SnGeSe2 (P21/m), sheet, 1 layer by HISS -> ionization energy 5.1 eV
ordered GaP0.5Sb0.5 (010) surface (#8), 8.2 Å film by DFT-PBEsol -> ionization energy 4.9 eV